thallium lead cadmium fluoride Tl3PbCd2F9 in P-3m1, No. 164 by r2SCAN → theoretical lowest direct bandgap including spin-orbit interaction 3.32 eV
FeRh3Al4 intermetallic in P4/mmm, No. 123 by r2SCAN → logarithmic derivative of the magnetic moment with respect to volume 3.34, bulk modulus 190 GPa
calcium platinum indium silicide Ca2Pt4InSi3 in P-4m2, No. 115 by r2SCAN → CIELAB lightness 81, CIELAB a* (+ red, − green) -2, CIELAB b* (+ yellow, − blue) 6, chroma C* 6
Nb2MnRh9 intermetallic in P4/mmm, No. 123 by r2SCAN → intraband plasma frequency 4.89 eV, RMS Fermi velocity 4.17 ×10⁵ m/s, ρλ 9.58 ×10⁻¹⁶ Ω m², smallest intraband plasma frequency 4.13 eV, plasma frequency along the direction where it is highest 5.22 eV, ρλ along the most favorable axis 8.38 ×10⁻¹⁶ Ω m²
cobalt chromium sulfide CoCrS2 in P-4m2, No. 115 by r2SCAN+rVV10 → logarithmic derivative of the magnetic moment with respect to volume 0.42, bulk modulus 27.9 GPa
KNbOCl4 in C2, No. 5 by r2SCAN+rVV10 → effective mass mn* for electrons 4° away from the c axis 0.97 mₑ, electron m* (∥ b) 8.1 mₑ, effective mass of electrons at an angle of 4° to the normal of the (100) plane 20 mₑ
CsAsPo2 in R-3m by r2SCAN+rVV10 → energy offset between the first and second valence bands 0.00 eV
strontium calcium niobium oxide Sr3CaNb2O9 in P2_1/c, No. 14 by r2SCAN → average Bader volume of Sr 16.4 Å^3, average Bader volume of Ca 10.9 Å^3, average Bader volume of Nb 9.0 Å^3, average Bader volume of O 14.2 Å^3
ScAg2Au in I-4m2 by r2SCAN → electronic density of states at the Fermi level N(EF) 0.44 per eV per atom
MnPt3Se8 in R-3m by r2SCAN+rVV10 → average Bader volume of Mn 10.4 Å^3, average Bader volume of Pt 17.4 Å^3, average Bader volume of Se 25.9 Å^3
Bi(TeO3)F in P2_1/m, No. 11 by r2SCAN → DOS effective mass md* of the conduction band 1.3 mₑ, conduction band effective density of states Nc at 300 K 3.8e+19 cm^-3, energy distance from the lowest conduction band to the next 0.30 eV, hole eff. mass 1.6 mₑ, density-of-states mass md* for holes 4.7 mₑ, effective density of states for holes at T = 300 K 2.6e+20 cm^-3
K2CaPbCl6 in P21/c by r2SCAN+rVV10 → theoretical Eg (direct) 4.88 eV, theoretical fundamental gap including spin–orbit effects 3.96 eV